DFT results

C14H17NO5 (P2_1) | r2SCAN+rVV10 shifted to the HSE06 gap | photon energy at which the direct absorption coefficient reaches 1 μm⁻¹: 3.91 eV | calculated E_onset − Eg: 0.16 eV | photon energy at which the direct absorption coefficient reaches 10 μm⁻¹: 5.81 eV | absorption coefficient at 589 nm from direct transitions: 0.00 per μm | ideal solar cell efficiency for a 0.5 μm thick absorber with direct absorption only: 0.1 %
SrCaSn2O6 (Pmn21) | r2SCAN shifted to the HSE06 gap | photon energy at which the direct absorption coefficient reaches 1 μm⁻¹: 4.20 eV | calculated E_onset − Eg: 0.37 eV | photon energy at which the direct absorption coefficient reaches 10 μm⁻¹: 4.68 eV | absorption coefficient at 589 nm from direct transitions: 0.00 per μm | ideal solar cell efficiency for a 0.5 μm thick absorber with direct absorption only: 0.0 %
BaMgVF6 (P-31c) | r2SCAN+U shifted to the HSE06 gap | photon energy at which the direct absorption coefficient reaches 1 μm⁻¹: 5.01 eV | calculated E_onset − Eg: 1.63 eV | photon energy at which the direct absorption coefficient reaches 10 μm⁻¹: 9.23 eV | absorption coefficient at 589 nm from direct transitions: 0.00 per μm | ideal solar cell efficiency for a 0.5 μm thick absorber with direct absorption only: 0.0 %
MoAs2O7 (P21/c) | r2SCAN+U+rVV10 shifted to the HSE06 gap | photon energy at which the direct absorption coefficient reaches 1 μm⁻¹: 4.06 eV | calculated E_onset − Eg: 0.29 eV | photon energy at which the direct absorption coefficient reaches 10 μm⁻¹: 4.44 eV | absorption coefficient at 589 nm from direct transitions: 0.00 per μm | ideal solar cell efficiency for a 0.5 μm thick absorber with direct absorption only: 0.0 %
LiSnO(AsO4) (C2/c) | r2SCAN shifted to the HSE06 gap | photon energy at which the direct absorption coefficient reaches 1 μm⁻¹: 4.65 eV | calculated E_onset − Eg: 0.52 eV | photon energy at which the direct absorption coefficient reaches 10 μm⁻¹: 5.79 eV | absorption coefficient at 589 nm from direct transitions: 0.00 per μm | ideal solar cell efficiency for a 0.5 μm thick absorber with direct absorption only: 0.0 %
ClF5Np2 (Immm) | r2SCAN shifted to the HSE06 gap | photon energy at which the direct absorption coefficient reaches 1 μm⁻¹: 3.95 eV | calculated E_onset − Eg: 0.13 eV | photon energy at which the direct absorption coefficient reaches 10 μm⁻¹: 6.25 eV | absorption coefficient at 589 nm from direct transitions: 0.00 per μm | ideal solar cell efficiency for a 0.5 μm thick absorber with direct absorption only: 0.1 %
CaF6RbV (Imma) | r2SCAN+U shifted to the HSE06 gap | photon energy at which the direct absorption coefficient reaches 1 μm⁻¹: 6.05 eV | calculated E_onset − Eg: 2.42 eV | photon energy at which the direct absorption coefficient reaches 10 μm⁻¹: 7.40 eV | absorption coefficient at 589 nm from direct transitions: 0.00 per μm | ideal solar cell efficiency for a 0.5 μm thick absorber with direct absorption only: 0.0 %
F3In (R-3c) | r2SCAN shifted to the HSE06 gap | photon energy at which the direct absorption coefficient reaches 1 μm⁻¹: 6.71 eV | calculated E_onset − Eg: 0.26 eV | photon energy at which the direct absorption coefficient reaches 10 μm⁻¹: 7.21 eV | absorption coefficient at 589 nm from direct transitions: 0.00 per μm | ideal solar cell efficiency for a 0.5 μm thick absorber with direct absorption only: 0.0 %
ZnNiSi2O6 (C2/c) | r2SCAN+U shifted to the HSE06 gap | photon energy at which the direct absorption coefficient reaches 1 μm⁻¹: 5.69 eV | calculated E_onset − Eg: 0.40 eV | photon energy at which the direct absorption coefficient reaches 10 μm⁻¹: 6.17 eV | absorption coefficient at 589 nm from direct transitions: 0.00 per μm | ideal solar cell efficiency for a 0.5 μm thick absorber with direct absorption only: 0.0 %
Sr2CoScO5 (P21) | r2SCAN+U shifted to the HSE06 gap | photon energy at which the direct absorption coefficient reaches 1 μm⁻¹: 3.44 eV | calculated E_onset − Eg: 0.01 eV | photon energy at which the direct absorption coefficient reaches 10 μm⁻¹: 3.64 eV | absorption coefficient at 589 nm from direct transitions: 0.00 per μm | ideal solar cell efficiency for a 0.5 μm thick absorber with direct absorption only: 1.5 %
Bi2ZnTiO6 (I4mm) | r2SCAN shifted to the HSE06 gap | photon energy at which the direct absorption coefficient reaches 1 μm⁻¹: 3.93 eV | calculated E_onset − Eg: 1.21 eV | photon energy at which the direct absorption coefficient reaches 10 μm⁻¹: 4.09 eV | absorption coefficient at 589 nm from direct transitions: 0.00 per μm | ideal solar cell efficiency for a 0.5 μm thick absorber with direct absorption only: 0.0 %
C11H12BrClN2O2 (P-1) | r2SCAN+rVV10 shifted to the HSE06 gap | photon energy at which the direct absorption coefficient reaches 1 μm⁻¹: 3.97 eV | calculated E_onset − Eg: 0.11 eV | photon energy at which the direct absorption coefficient reaches 10 μm⁻¹: 4.06 eV | absorption coefficient at 589 nm from direct transitions: 0.00 per μm | ideal solar cell efficiency for a 0.5 μm thick absorber with direct absorption only: 0.1 %
Na5TcO6 (C2/m) | r2SCAN shifted to the HSE06 gap | photon energy at which the direct absorption coefficient reaches 1 μm⁻¹: 2.91 eV | calculated E_onset − Eg: 0.16 eV | photon energy at which the direct absorption coefficient reaches 10 μm⁻¹: 3.16 eV | absorption coefficient at 589 nm from direct transitions: 0.00 per μm | ideal solar cell efficiency for a 0.5 μm thick absorber with direct absorption only: 5.7 %
MgTa2O6 (P42/mnm) | r2SCAN shifted to the HSE06 gap | photon energy at which the direct absorption coefficient reaches 1 μm⁻¹: 5.02 eV | calculated E_onset − Eg: 0.58 eV | photon energy at which the direct absorption coefficient reaches 10 μm⁻¹: 5.07 eV | absorption coefficient at 589 nm from direct transitions: 0.00 per μm | ideal solar cell efficiency for a 0.5 μm thick absorber with direct absorption only: 0.0 %
F7K3Se (P4/mbm) | r2SCAN shifted to the HSE06 gap | photon energy at which the direct absorption coefficient reaches 1 μm⁻¹: 5.81 eV | calculated E_onset − Eg: 0.23 eV | photon energy at which the direct absorption coefficient reaches 10 μm⁻¹: 5.82 eV | absorption coefficient at 589 nm from direct transitions: 0.00 per μm | ideal solar cell efficiency for a 0.5 μm thick absorber with direct absorption only: 0.0 %
BaO6Ta2 (Pbam) | r2SCAN shifted to the HSE06 gap | photon energy at which the direct absorption coefficient reaches 1 μm⁻¹: 5.18 eV | calculated E_onset − Eg: 0.71 eV | photon energy at which the direct absorption coefficient reaches 10 μm⁻¹: 5.32 eV | absorption coefficient at 589 nm from direct transitions: 0.00 per μm | ideal solar cell efficiency for a 0.5 μm thick absorber with direct absorption only: 0.0 %
Ac2WN4 (C2/m) | r2SCAN shifted to the HSE06 gap | photon energy at which the direct absorption coefficient reaches 1 μm⁻¹: 3.31 eV | calculated E_onset − Eg: 0.67 eV | photon energy at which the direct absorption coefficient reaches 10 μm⁻¹: 3.70 eV | absorption coefficient at 589 nm from direct transitions: 0.00 per μm | ideal solar cell efficiency for a 0.5 μm thick absorber with direct absorption only: 2.2 %
FeO4P (P2_1/c) | r2SCAN+U shifted to the HSE06 gap | photon energy at which the direct absorption coefficient reaches 1 μm⁻¹: 4.44 eV | calculated E_onset − Eg: 0.01 eV | photon energy at which the direct absorption coefficient reaches 10 μm⁻¹: 4.51 eV | absorption coefficient at 589 nm from direct transitions: 0.00 per μm | ideal solar cell efficiency for a 0.5 μm thick absorber with direct absorption only: 0.0 %
La2MgO6Ti (P2_1/c) | r2SCAN shifted to the HSE06 gap | photon energy at which the direct absorption coefficient reaches 1 μm⁻¹: 5.09 eV | calculated E_onset − Eg: 0.15 eV | photon energy at which the direct absorption coefficient reaches 10 μm⁻¹: 5.26 eV | absorption coefficient at 589 nm from direct transitions: 0.00 per μm | ideal solar cell efficiency for a 0.5 μm thick absorber with direct absorption only: 0.0 %
C2F5LaN4Sr3 (Cm) | r2SCAN shifted to the HSE06 gap | photon energy at which the direct absorption coefficient reaches 1 μm⁻¹: 5.68 eV | calculated E_onset − Eg: 0.20 eV | photon energy at which the direct absorption coefficient reaches 10 μm⁻¹: 5.83 eV | absorption coefficient at 589 nm from direct transitions: 0.00 per μm | ideal solar cell efficiency for a 0.5 μm thick absorber with direct absorption only: 0.0 %
F6NaRb5 (C2/m) | r2SCAN shifted to the HSE06 gap | photon energy at which the direct absorption coefficient reaches 1 μm⁻¹: 7.71 eV | calculated E_onset − Eg: 0.10 eV | photon energy at which the direct absorption coefficient reaches 10 μm⁻¹: 8.66 eV | absorption coefficient at 589 nm from direct transitions: 0.00 per μm | ideal solar cell efficiency for a 0.5 μm thick absorber with direct absorption only: 0.0 %
Li2O12P4Pd (P-1) | r2SCAN shifted to the HSE06 gap | photon energy at which the direct absorption coefficient reaches 1 μm⁻¹: 4.16 eV | calculated E_onset − Eg: 0.06 eV | photon energy at which the direct absorption coefficient reaches 10 μm⁻¹: 5.47 eV | absorption coefficient at 589 nm from direct transitions: 0.00 per μm | ideal solar cell efficiency for a 0.5 μm thick absorber with direct absorption only: 0.0 %
Sr2InAlS5 (Cmc21) | r2SCAN shifted to the HSE06 gap | photon energy at which the direct absorption coefficient reaches 1 μm⁻¹: 3.14 eV | calculated E_onset − Eg: 0.12 eV | photon energy at which the direct absorption coefficient reaches 10 μm⁻¹: 3.75 eV | absorption coefficient at 589 nm from direct transitions: 0.00 per μm | ideal solar cell efficiency for a 0.5 μm thick absorber with direct absorption only: 3.2 %
C14H18Br2I2N2 (P-1) | r2SCAN+rVV10 shifted to the HSE06 gap | photon energy at which the direct absorption coefficient reaches 1 μm⁻¹: 4.01 eV | calculated E_onset − Eg: 0.51 eV | photon energy at which the direct absorption coefficient reaches 10 μm⁻¹: 4.27 eV | absorption coefficient at 589 nm from direct transitions: 0.00 per μm | ideal solar cell efficiency for a 0.5 μm thick absorber with direct absorption only: 0.2 %
C6H9O9P3 (P-1) | r2SCAN+rVV10 shifted to the HSE06 gap | photon energy at which the direct absorption coefficient reaches 1 μm⁻¹: 5.08 eV | calculated E_onset − Eg: 0.10 eV | photon energy at which the direct absorption coefficient reaches 10 μm⁻¹: 5.41 eV | absorption coefficient at 589 nm from direct transitions: 0.00 per μm | ideal solar cell efficiency for a 0.5 μm thick absorber with direct absorption only: 0.0 %
Cs3KHg2H8 (P-3m1) | r2SCAN shifted to the HSE06 gap | photon energy at which the direct absorption coefficient reaches 1 μm⁻¹: 4.58 eV | calculated E_onset − Eg: 0.32 eV | photon energy at which the direct absorption coefficient reaches 10 μm⁻¹: 4.80 eV | absorption coefficient at 589 nm from direct transitions: 0.00 per μm | ideal solar cell efficiency for a 0.5 μm thick absorber with direct absorption only: 0.0 %
C18H18ClFeN (P-1) | r2SCAN+rVV10 shifted to the HSE06 gap | photon energy at which the direct absorption coefficient reaches 1 μm⁻¹: 4.12 eV | calculated E_onset − Eg: 0.09 eV | photon energy at which the direct absorption coefficient reaches 10 μm⁻¹: 4.55 eV | absorption coefficient at 589 nm from direct transitions: 0.00 per μm | ideal solar cell efficiency for a 0.5 μm thick absorber with direct absorption only: 0.0 %
CH6N8O5 (P2_1/m) | r2SCAN+rVV10 shifted to the HSE06 gap | photon energy at which the direct absorption coefficient reaches 1 μm⁻¹: 4.64 eV | calculated E_onset − Eg: 0.04 eV | photon energy at which the direct absorption coefficient reaches 10 μm⁻¹: 4.73 eV | absorption coefficient at 589 nm from direct transitions: 0.00 per μm | ideal solar cell efficiency for a 0.5 μm thick absorber with direct absorption only: 0.0 %
C14H14Cl2CuN2O2 (P-1) | r2SCAN+rVV10 shifted to the HSE06 gap | photon energy at which the direct absorption coefficient reaches 1 μm⁻¹: 3.75 eV | calculated E_onset − Eg: 0.49 eV | photon energy at which the direct absorption coefficient reaches 10 μm⁻¹: 5.11 eV | absorption coefficient at 589 nm from direct transitions: 0.00 per μm | ideal solar cell efficiency for a 0.5 μm thick absorber with direct absorption only: 0.5 %
Cs2NaCoF6 (C2/m) | r2SCAN+U shifted to the HSE06 gap | photon energy at which the direct absorption coefficient reaches 1 μm⁻¹: 4.40 eV | calculated E_onset − Eg: 0.35 eV | photon energy at which the direct absorption coefficient reaches 10 μm⁻¹: 5.18 eV | absorption coefficient at 589 nm from direct transitions: 0.00 per μm | ideal solar cell efficiency for a 0.5 μm thick absorber with direct absorption only: 0.0 %
C14H18N12O8Zn (P-1) | r2SCAN+rVV10 shifted to the HSE06 gap | photon energy at which the direct absorption coefficient reaches 1 μm⁻¹: 4.14 eV | calculated E_onset − Eg: 0.06 eV | photon energy at which the direct absorption coefficient reaches 10 μm⁻¹: 4.78 eV | absorption coefficient at 589 nm from direct transitions: 0.00 per μm | ideal solar cell efficiency for a 0.5 μm thick absorber with direct absorption only: 0.0 %
Ba3F2O5Y2 (I4/mmm) | r2SCAN shifted to the HSE06 gap | photon energy at which the direct absorption coefficient reaches 1 μm⁻¹: 5.55 eV | calculated E_onset − Eg: 0.33 eV | photon energy at which the direct absorption coefficient reaches 10 μm⁻¹: 6.36 eV | absorption coefficient at 589 nm from direct transitions: 0.00 per μm | ideal solar cell efficiency for a 0.5 μm thick absorber with direct absorption only: 0.0 %